| compound | symmetry | case | functional | remark | result |
|---|---|---|---|---|---|
| HfRhSn | P-62m, No. 189 | - | PBEsol | - | density of states within about 0.2 eV of the Fermi energy 0.539 states/eV per atom |
| Hf2PbZr3 | P-6m2, No. 187 | - | PBE | - | density of states within about 0.2 eV of the Fermi energy 0.755 states/eV per atom |
| Al4CoPtRh2 | P4/mmm, No. 123 | - | r2SCAN+rVV10 | - | density of states within about 0.2 eV of the Fermi energy 0.342 states/eV per atom; spin polarisation in the vicinity of the Fermi level 34.27 %; maximum spin magnetic moment on a single atom 0.948 μB |
| Pd | Im-3m | - | PBEsol | - | density of states within about 0.2 eV of the Fermi energy 1.345 states/eV per atom; mean magnitude of the group velocity on the Fermi surface 4.580 10⁵ m/s |
| ZrHfGe2Si2 | C2 | -0.75% uniaxial strain along [001] | WC | - | density of states within about 0.2 eV of the Fermi energy 0.310 states/eV per atom |
| LaMg | Pm-3m, No. 221 | on the lattice of LaZn | PBEsol | - | density of states within about 0.2 eV of the Fermi energy 0.845 states/eV per atom; mean magnitude of the group velocity on the Fermi surface 4.837 10⁵ m/s; Drude ħω_p (rms average over x, y and z) 4.952 eV; bulk resistivity × MFP, directional mean 11.07 10⁻¹⁶ Ω m² |
| TaAs2 | I4/mmm | - | r2SCAN | - | density of states within about 0.2 eV of the Fermi energy 0.406 states/eV per atom; mean magnitude of the group velocity on the Fermi surface 9.528 10⁵ m/s |
| N5Nb3V2 | Amm2, No. 38 | +2% biaxial strain in the (100) plane, other dimensions held | PBE | - | density of states within about 0.2 eV of the Fermi energy 0.161 states/eV per atom |
| GaMnPt | P63/mmc, No. 194 | -2.4% biaxial strain in the (0001) plane | TPSS | - | density of states within about 0.2 eV of the Fermi energy 0.549 states/eV per atom; spin polarisation in the vicinity of the Fermi level -36.48 %; maximum spin magnetic moment on a single atom 3.213 μB |
| CoCuMoNi | I-4m2, No. 119 | +2.25% shear strain between [110] and [001] | LDA | - | density of states within about 0.2 eV of the Fermi energy 0.805 states/eV per atom; mean magnitude of the group velocity on the Fermi surface 2.768 10⁵ m/s |
| ClIn2P | R-3m, No. 166 | - | PBE | - | density of states within about 0.2 eV of the Fermi energy 0.380 states/eV per atom; mean magnitude of the group velocity on the Fermi surface 5.697 10⁵ m/s |
| LiPtY2 | Fm-3m, No. 225 | - | r2SCAN | - | density of states within about 0.2 eV of the Fermi energy 0.704 states/eV per atom; mean magnitude of the group velocity on the Fermi surface 3.467 10⁵ m/s |
| CoMoRuTa | Pmmm, No. 47 | - | PBEsol | - | density of states within about 0.2 eV of the Fermi energy 1.033 states/eV per atom; mean magnitude of the group velocity on the Fermi surface 4.499 10⁵ m/s |
| ordered Zr0.25Hf0.75Si | Pm, No. 6 | at 2 GPa | LDA | - | density of states within about 0.2 eV of the Fermi energy 0.224 states/eV per atom |
| MnP-type PdGe | Pnma | - | r2SCAN | - | density of states within about 0.2 eV of the Fermi energy 0.266 states/eV per atom |
| Al2GeO6Sr | P4/mmm, No. 123 | at 2 GPa | r2SCAN | - | density of states within about 0.2 eV of the Fermi energy 0.645 states/eV per atom |
| ordered InP0.5Sb0.5 | R3m, No. 160 | at 2 GPa | PBE | doubtful | density of states within about 0.2 eV of the Fermi energy 0.036 states/eV per atom |
| S2Se2TaW | P3m1, No. 156 | - | r2SCAN | - | density of states within about 0.2 eV of the Fermi energy 0.409 states/eV per atom |
| AlTa | P4/mmm, No. 123 | - | WC | - | density of states within about 0.2 eV of the Fermi energy 0.376 states/eV per atom; mean magnitude of the group velocity on the Fermi surface 5.631 10⁵ m/s |
| Fe2Ni | C2/m, No. 12 | - | PBE | - | density of states within about 0.2 eV of the Fermi energy 0.802 states/eV per atom; spin polarisation in the vicinity of the Fermi level -38.82 %; maximum spin magnetic moment on a single atom 2.598 μB |
| Sr2ZrNbO6 | P4/mmm | - | r2SCAN | - | density of states within about 0.2 eV of the Fermi energy 0.257 states/eV per atom |
| RhNiAl2 | P4/mmm | - | PBE | - | density of states within about 0.2 eV of the Fermi energy 0.543 states/eV per atom; mean magnitude of the group velocity on the Fermi surface 5.030 10⁵ m/s |
| HfN2Nb | P4/mmm, No. 123 | - | r2SCAN | - | density of states within about 0.2 eV of the Fermi energy 0.443 states/eV per atom; mean magnitude of the group velocity on the Fermi surface 8.089 10⁵ m/s |
| ordered Si2.5Ge0.5C2 | R3m, No. 160 | - | rev-vdW-DF2 | doubtful | density of states within about 0.2 eV of the Fermi energy 0.194 states/eV per atom |
| S4SnTa | P3m1, No. 156 | - | r2SCAN | - | density of states within about 0.2 eV of the Fermi energy 0.322 states/eV per atom |
| WMoIrPt | Pmm2 | +1% uniaxial strain along [001] | SCAN | - | density of states within about 0.2 eV of the Fermi energy 0.432 states/eV per atom; mean magnitude of the group velocity on the Fermi surface 6.116 10⁵ m/s; elastic strain energy 2.565 meV/atom; uniaxial normal stress (compression negative) 5.331 GPa |
| BiP3Y2 | P-6m2, No. 187 | - | PBEsol | doubtful | density of states within about 0.2 eV of the Fermi energy 0.170 states/eV per atom |
| ordered Ga0.5Al0.5Sb | C2/m, No. 12 | +2% biaxial strain in the (001) plane, other dimensions held | revPBE | doubtful: the k-mesh, or the interpolation on it, may be too coarse | density of states within about 0.2 eV of the Fermi energy 0.363 states/eV per atom; mean magnitude of the group velocity on the Fermi surface 9.322 10⁵ m/s |
| AgCrF3 | I4/mcm | no spin | LDA | - | density of states within about 0.2 eV of the Fermi energy 1.360 states/eV per atom; E − E(FM start) 1748 meV per Cr atom |
| Mo7Ti | C2/m, No. 12 | -3% uniaxial strain along [001] | LDA | - | density of states within about 0.2 eV of the Fermi energy 0.503 states/eV per atom; uniaxial normal stress (compression negative) -9.165 GPa |
| MoSe4Ta | - | isolated sheet | LDA | - | density of states within about 0.2 eV of the Fermi energy 0.626 states/eV per atom |
| ordered TiS0.5SeTe0.5 | P3m1, No. 156 | -3% biaxial strain in the (0001) plane | LDA | - | density of states within about 0.2 eV of the Fermi energy 0.615 states/eV per atom |